Task: estimate the r2SCAN+U result for FeScO3 (space group P63/mmc).
Answer: electron DOS mass m_de 5.1 mₑ, conduction band effective density of states N_c at room temperature 2.9e+20 per cm³, energy of the next same-spin conduction band above the lowest conduction band 0.00 eV, hole mass 2.8 mₑ, m_dh* 5.3 mₑ and valence-band effective DOS at room temperature 3.1e+20 per cm³